[r²SCAN] rhombohedral ZnHfF6 (#148): ρ = 5.12 g/cc, ΔE vs. competing phases = 10 meV atom⁻¹, atomization energy per atom = 5.15 eV atom⁻¹
[r²SCAN] hexagonal ScTaN2 (#194): bulk modulus K = 293 GPa
[r2SCAN+rVV10] In17RuSe27 (P1): bulk modulus K = 31 GPa
[r2SCAN+rVV10] ScHf4N5 (R-3m): ρ = 12.01 g/cc, ΔE vs. competing phases = 22 meV atom⁻¹, atomization energy per atom = 7.55 eV atom⁻¹, electronic density of states at the Fermi level N(EF) = 0.28 per eV per atom
[DD-r2SCANH with spin-orbit coupling] Cu2GaBS4 (I-4): calculated VBM–CBM gap = 3.14 eV
[r²SCAN] YIr3 (R-3m), (01-15) surface: γ_surf = 2.20 J/m^2
[r²SCAN] PbCeN (P4/nmm), (102) surface: γ_surf = 0.72 J/m^2
[r²SCAN] A15 Ti3Ir (1 1 1): WF = 3.57 eV
[r²SCAN] orthorhombic HfRhSi (0 1 3) (#62): WF = 4.29 eV
[r²SCAN] orthorhombic Ti3Mo2Si3 (#38) (remark: the magnetic order is undecided): largest local moment = 0.13 μ_B, volume magnetization μ0M = 0.04 T, unsigned degree of spin polarisation at EF = 3 %
[r2SCANh] cubic Sr24ZrSn3O32 (#221): calculated band gap with SOC = 4.00 eV, ρ = 4.91 g/cc, ΔE vs. competing phases = 28 meV atom⁻¹
[GGA-PBEsol] tetragonal Zr5RuSb2 (1 0 0) (#140): WF = 3.89 eV